Crystal; Space group; Case; Method; Remark; Result
CaIrZn₃(100) slab; P4/nmm, tetragonal; CaIrZn-terminated, with 2 Zn beneath and, on the other side, terminated by 2 Zn, with CaIrZn beneath; r²SCAN; -; "mean surface energy γ 1.01 J m⁻²; tensile surface stress averaged over both faces and all in-plane directions 1.3 N/m"
monoclinic zirconia; -; diffusion of interstitial magnesium, q=+2; RPA+ on r2SCAN's orbitals; this method missed its lab check; E_mig for diffusion in three dimensions 2.60 eV
Sr₂MgAu₄Al₃(001) slab; P4̄m2, tetragonal; Al-terminated, with 2 Au beneath; r²SCAN; -; electron work function 4.22 eV
K2Hg7; P-3m1; (10-11) surface, ending in 2 Hg over Hg and 2 K; r²SCAN; -; electron work function 3.32 eV